Computed values

With r²SCAN+rVV10, we obtain for hexagonal Al$_{0.67}$Sc$_{0.33}$N (layered, basal planes fixed flat) with site occupancies of 2.08% Zn (cation) and 2.08% O (anion) (cell and ions relaxed to zero stress, single Al$_{31}$Sc$_{16}$ZnN$_{47}$O SQS cell) an effective coordination of Al atoms of 4.5, an average bond distance of Al to its bonded neighbors of 1.974 Å, an effective coordination of Sc atoms of 4.9, an average bond distance of Sc to its bonded neighbors of 2.107 Å, an effective coordination of Zn atoms of 4.2 and an average bond distance of Zn to its bonded neighbors of 2.058 Å.
Calculations on the surface reaction CH$_2$OH_ads → CH$_2$_ads + OH_ads on Ni$_2$Al$_3$(10-11), Al termination with RPBE//rev-vdW-DF2 (remark: not checked against measurements) yield a reaction energy E$_{rxn}$, non-interacting separate adsorbates of -1.85 eV.
Calculations on a C atom (bonded to H, 2 C and Ru; one of 5 alike) of intact adsorbed RuCp2 on bare Co(0001) slab (surface concentration Γ = 1.19 nm⁻²) with r²SCAN ΔSCF on r²SCAN+rVV10 geometries (remark: its lab check passed, but had no case like this; partly dissociated, with a bond stretched by over 18%; at best metastable, as a reacted form is lower) yield a BE(C 1s) relative to the Fermi edge with single-line experimental calibration of 284.66 eV.
Calculations on an adlayer of hfac on Al/Cu-terminated η2-CuAl(001) (axes b < c < a) (1.48 nm² cell, hfac: hexafluoroacetylacetonate) with RPBE//rev-vdW-DF2 (remark: not checked against measurements) yield an E$_{form}$ per adsorbate (average), coverage 2.7 nm⁻², gas-phase references H$_2$O, CH$_4$, HF and H$_2$ of 10.47 eV.
With rev-vdW-DF2//r²SCAN+rVV10, we obtain for the ligand transfer F* + TiCl4 → Cl* + TiFCl3, which hands Cl to a top Sc atom (originally bonded to 6 F) on sixfold-coordinated site on ScF$_3$(100) (A = 1.62 nm² per surface cell) (remark: r2SCAN+rVV10 missed its lab check on barriers; a higher saddle may lie on the way; a lower path may exist; a more strongly bound state lies off this path) an effective barrier including desorption, defined as the largest rise from any state to a later state of 1.16 eV.
With HSE06 on r²SCAN geometries, we obtain for an O atom (bonded to 4 In; 3.57 Å from the defect) at an O vacancy (charge 0; the missing O was bonded to 3 In; nearest metals In at 1.5 Å, In at 2.3 Å, In at 2.8 Å, In at 3.8 Å and In at 3.9 Å) in amorphous In-Ga-Zn-O (In:Ga:Zn = 4:1:1) (remark: such values missed their lab check; a learned potential made the glass; includes a lasting rearrangement of the glass) a ¹⁷O QCC (C_Q) of -1.51 MHz.
With rev-vdW-DF2//r²SCAN+rVV10, we obtain for the removal of one surface atom as H2O(g) on rearranged configuration of a-SiO$_2$ with free surface OH after HCl adsorption at 4.1 molecules/nm² (A = 1.45 nm² per surface cell) (remark: not checked against measurements; a rebuilt layer, which a real surface needn't reach; an upper bound; one patch of a glass that a learned potential made) a ΔE$_{removal}$ at the most favorable site found, with any ligands drawn from the surface of 0.51 eV.
Calculations on Nb in place of Hf at the 180° domain wall on (100) in polar orthorhombic (Pca21) HfO2 (with the tetragonal pattern reversed and the polar layers in register, charge +1, defect at (0, 0, 0) of the non-polar parent's cell, one defect per 51 Å² of wall) with r²SCAN on r²SCAN+rVV10 geometries (remark: not checked against measurements; uncorrected for its images' field, which can attract the wall) yield a domain-wall binding energy of the defect (positive = bound) of 0.096 eV and an absolute value of the defect energy difference between the two domains of 0.002 eV.
Calculations on the band of the N-C stretch of CH2 bonded to C and N (mixed with the rock of CH3 bonded to C; C-C stretch of CH3 bonded to C; one mode per cell) at the reacting site after the step N-Hf(NH2)(NEtMe)2* + NH3 → N-Hf(NH2)2(NEtMe)* + HNEtMe (earlier: Hf(NEtMe)4 binds at N-H and loses NEtMe as HNEtMe, then NH3 replaces the grafted group's NEtMe with NH2, releasing HNEtMe) on (0001)-oriented β-Si$_3$N$_4$ with 6.0 NH$_2$ and 6.0 NH surface species per nm² (A$_{cell}$ = 1.5 nm²) with DFT-PBEsol (remark: the product may have lower forms) yield a bond length averaged over the stretching bonds of 1.446 Å.
With DFT (r2SCAN), we obtain for an O atom (bonded to 4 Zn; 3.05 Å from the defect) at an O vacancy (charge +2; the missing O was bonded to 2 In and 2 Zn; nearest metals Zn at 2.2 Å, In at 2.5 Å, Zn at 2.6 Å, In at 2.6 Å and Zn at 3.3 Å) in amorphous In-Zn oxide (In:Zn = 1:2) (remark: not checked against measurements; a learned potential made the glass; without the cell's charged background, about 0.2 eV higher per unit of positive charge; with the core hole its sign may differ) an initial-state O 1s binding energy relative to the average for oxygen in the defect-free film of 0.12 eV and an initial-state O 1s core-level binding energy shift relative to the same atom in the defect-free structure of 0.41 eV.
Calculations on Pd at the coincidence interface of Cu(111) with Al-terminated wurtzite AlN(0001) (one solute atom per 0.72 nm², matched at 13:9 surface cells, rotated by 13.9°, AlN strained by -2.2% and -2.2%) with DFT (r2SCAN) (remark: this method missed its lab check; an idealized interface, with no sites tried inside the AlN; the conductor would break within itself first) yield a ΔW$_{sep}$ per solute atom (Rice-Wang), solute on the Cu fracture surface, negative for embrittlement of 0.21 eV and a change in work of separation per area for cleavage that leaves the solute on copper of 0.05 J/m^2.
Calculations on polar orthorhombic (Pca21) HfO2 with Be on 3.12% of the cation sites and compensating vacancies on 1.56% of the O sites (clamped to the polar phase's (001) plane at +2% biaxial strain, in its own lowest orientation, one quasi-random Hf31BeO63 cell) with r²SCAN+rVV10 yield a Bader charge of Be (average) of 1.76 e, a Bader charge of Hf (average) of 2.73 e and a Bader charge of O (average) of -1.37 e.
Calculations on one Ar atom in amorphous SiOₓ with x = 1.5 (modelled as Si44O66) with transition-state theory on rev-vdW-DF2 on r²SCAN+rVV10 geometries (remark: not checked against measurements; the glass is a bond-switching model; uncertain by an order of magnitude or more; a real film may be far more permeable; in some cells the top is approximate, as no saddle converged) yield a log10 of the permeation coefficient in mol/(m·s·Pa) (low-pressure limit, 25 °C, median of 5 cells) of -36.8, a log10 of the permeation coefficient in mol/(m·s·Pa) (low-pressure limit, 200 °C, median of 5 cells) of -28.5, a log10 of the permeation coefficient in mol/(m·s·Pa) (low-pressure limit, 400 °C, median of 5 cells) of -24.2 and a log10 of the permeation coefficient in mol/(m·s·Pa) (low-pressure limit, 900 °C, median of 5 cells) of -19.9.
Calculations on a Ga atom (in CH3Ga; bonded to C, and to 2 N and Ga of the surface) of reacted GaMe3 (split into CH3Ga (on Ga and N) and 2 × CH3 (on Ga)) on GaN(10-10) (clean surface) (surface concentration Γ = 1.01 nm⁻²) with PBEsol ΔSCF on r²SCAN+rVV10 geometries (remark: its lab check passed, but had no case like this; other products may be lower) yield a Ga 2p3/2 core-level shift with respect to the substrate line of 1.47 eV.
With r²SCAN on r²SCAN+rVV10 geometries, we obtain for Te-site-doped 2H-MoTe$_2$ (P63/mmc) with an atomic ratio As/(Te + As) of 1% (2.6×10²⁰ cm⁻³) (charge-neutral periodic doped supercell of the layered bulk, at the pristine r2SCAN+rVV10 lattice parameters) (remark: the same calculation in HSE06 missed its lab check) a spin-orbit correction to the optical mass of the rigid-band host at equal hole concentration of -10 %.
With r²SCAN+rVV10, we obtain for a shorted capacitor of polar (Pca21) Hf0.5Zr0.5O2 (001) between O-ended RuO2(100) electrodes (6 cation planes thick, ordered alloy, rutile RuO2 strained to fit the film, abrupt single-domain model, polarization counted from cubic fluorite, polarity named as it started, at the interface that the polarization points toward) (remark: not checked against measurements; the film distorted out of its phase; the film reconstructed here) an areal density of Zr(film)–Ru(electrode) contacts of 7.6 per nm², a min. contact length (film Zr to electrode Ru) of 2.99 Å and an average length of interfacial contacts between Zr atoms of the film and Ru atoms of the electrode of 3.26 Å.